Simulation summary

With ωB97M-V without VV10//ωB97X-D3(BJ), we obtain for gaseous Nb(SH)2 (name: bis(sulfanyl)niobium) (remark: not checked against measurements) a mean static electronic polarizability of 14.6 Å³.
Calculations on the Hᵢ–Si_{C} center in cubic diamond (carbon) (charge -1, atom: C with 3 C at 1.49 to 1.54 Å and 1 Si at 1.74 Å, 1.7 Å from the defect) with HSE06 ΔSCF on r2SCAN geometries (remark: such values missed their lab check) yield a core-level C 1s binding-energy shift (relative to the perfect crystal) of -2.74 eV.
Calculations on BBB(a) → B2(a) + B(a) on the Al-terminated (100) face of RuAl with r2SCAN+rVV10//rev-vdW-DF2 (remark: not checked against measurements) yield a reaction energy (each species adsorbed separately) of 2.01 eV.
Calculations on the reaction AlH3F* → AlH3* + F* on Ru(0001) with rev-vdW-DF2 (remark: this method missed its lab check) yield an activation barrier from the adsorbed reactant of 2.01 eV.
Calculations on the net ALD reaction MoCl₅(g) + 5/2 CH₃OH(g) → Mo(s) + 5 HCl(g) + 5/2 HCHO(g) with RPBE//rev-vdW-DF2 (remark: this method missed its lab check, putting depositions too far uphill) yield an electronic reaction energy of 3.19 eV, a reaction free energy with each gas at 1 bar (200 °C) of 0.04 eV, a reaction free energy with each gas at 1 bar (300 °C) of -0.48 eV and a reaction free energy with each gas at 1 bar (400 °C) of -0.99 eV.
Calculations on an O atom (neighbours In at 2.04 Å (which has 5 O), In at 2.14 Å (5 O), In at 2.18 Å (5 O), In at 2.19 Å (6 O); 3.24 Å from the defect) at an O vacancy holding one H (charge +1; as H on metal; the missing O was bonded to 3 In; nearest metals In at 2.0 Å, In at 2.2 Å, In at 2.5 Å, In at 3.2 Å and In at 3.7 Å) in amorphous form of In₂O₃ with LAK on r2SCAN geometries (remark: such values missed their lab check; a learned potential made the glass; the sign means little, as η is near 1) yield a quadrupole coupling C_Q of ¹⁷O of 1.61 MHz and a field-gradient asymmetry η of 0.95.
With transition-state theory on r2SCAN+rVV10, we obtain for the reaction [C7H5O2]* + MoO2Cl2 → Cl* + [C7H5O2]MoO2Cl at a full inhibitor layer of benzoic acid (bound by PhCOOH + NH2* → C7H5O2* + NH3; 4.3 per nm²) on amorphous Si₃N₄ film surface with NH₂ and NH site densities of 4.3 and 4.3 nm⁻², respectively (10 Pa gas pressure, 1.16 nm² cell) (remark: not checked against measurements; a higher saddle may lie on the way; its edge-sharing tetrahedra may be unusually reactive; one patch of a glass that a learned potential made; the slab has a lower form; with estimated vibrations) a log10 of the net rate per site in s⁻¹, ignoring competing reactions (250 °C) of -22.5, a log10 of the net rate per site in s⁻¹, ignoring competing reactions (400 °C) of -17.5 and a log10 of the net rate per site in s⁻¹, ignoring competing reactions (550 °C) of -14.3.
With r2SCAN+rVV10, we obtain for In-doped rocksalt Al₀.₇₅Sc₀.₂₅N with 12.5% of the cation sites substituted (stress-free, Al₃₀Sc₁₂In₆N₄₈ SQS supercell, one configuration) an effective coordination number of Al of 5.8, a mean bond length of Al of 2.071 Å, an effective coordination number of Sc of 5.9, a mean bond length of Sc of 2.179 Å, an effective coordination number of In of 5.9 and a mean bond length of In of 2.217 Å.
Calculations on gaseous CrS⁺ (quartet, cation of: chromium monosulfide) with ωB97X-D3(BJ) yield a Hirshfeld charge on the Cr atom of 0.87 e, a Hirshfeld charge on the S atom of 0.13 e, a Hirshfeld spin population on the Cr atom of 4.23 and a Hirshfeld spin population on the S atom of -1.23.
Calculations on loss of F⁺ from gas-phase BrF₂⁺ leaving neutral BrF with ωB97M-V//ωB97X-D3(BJ) (remark: not checked against measurements) yield a dissociation energy at 0 K of 8.21 eV.
Calculations on Br-for-Te substitution in a freestanding monolayer of GaTe with r2SCAN+rVV10 yield a most stable charge with Fermi level in mid gap of 1 e.
With ωB97M-V/SMD//B3LYP-D4 with 12 explicit outer waters and a learned potential's vibrations, we obtain for the aqueous conversion of [Ti(H3SiO4)(OH)5]²⁻ (octahedral, singlet, ligand bound by 1 O, protonated at O ×3) to [TiO(H3SiO4)(OH)3]²⁻ (square pyramidal, singlet, ligand bound by 1 O, protonated at O ×3) (balanced by liquid water; ligand, in any protonation state: silicate) (remark: not checked against measurements; unsure by about 10 kJ/mol) a standard Gibbs energy change at 25 °C of 5.0 kJ/mol.
Calculations on (benzene)(1,3-cyclohexadiene)ruthenium adsorbed on a full inhibitor layer of acetylacetone (enol) (bound by Hacac → C5H7O2* + ½ H2; 3.4 per nm²) on bare TiN(100) surface (1.78 nm² surface unit cell) with transition-state theory on r2SCAN+rVV10 (remark: not checked against measurements; its electronic state is in doubt; with estimated vibrations) yield a log10 of the rate constant of molecular desorption in s⁻¹ (150 °C) of 11.9.
With DLPNO-CCSD(T)/CBS//B3LYP-D4 plus ωB97M-V/SMD solvation with no outer waters, we obtain for coordination of the C₅H₇O₂⁻ anion to [Au(H₂O)₂]⁺ in water to yield neutral [Au(C₅H₇O₂)(H₂O)] and release one H₂O (ligand, in any protonation state: acetylacetonate) (remark: the same calculation in ωB97M-V/SMD missed its lab check; the method's mean absolute error on like measurements is 9.5 log units) a log10 of the binding constant at 25 °C of 22.8.
With DFT-r2SCAN, we obtain for Moᵢ in ordered Ga₀.₁₂₅Al₀.₈₇₅N (space group #8) (alloy with an ordered atomic arrangement) a Bader charge of the Mo atom (defect charge +3) of 1.30 e, a Bader charge of the Mo atom (defect charge +2) of 0.81 e, a Bader charge of the Mo atom (defect charge +1) of 0.27 e, a Bader charge of the Mo atom (defect charge 0) of -0.08 e, a Bader charge of the Mo atom (defect charge -1) of 0.15 e and a Bader charge of the Mo atom (defect charge -2) of 0.03 e.
Calculations on an isolated pair of neutral Se and Sr atoms (lowest electronic state found, head-on collision, by centre-of-mass energy) with scalar-relativistic LDA (remark: not checked against measurements) yield a distance of closest approach (at 1 eV) of 1.920 Å, a distance of closest approach (at 3 eV) of 1.847 Å, a distance of closest approach (at 10 eV) of 1.675 Å, a distance of closest approach (at 30 eV) of 1.425 Å, a distance of closest approach (at 100 eV) of 1.126 Å and a distance of closest approach (at 300 eV) of 0.857 Å.